formula; case; functional; remark; free-surface segregation energy from a substitutional site in bulk Mo (negative if bound) (solute left where the cleavage finds it) [eV]
bcc Mo symmetric tilt Σ9 (114)/[1-10] GB with La solute; solute concentration at the boundary of 1 atom/0.84 nm²; r2SCAN; not checked against measurements; -5.07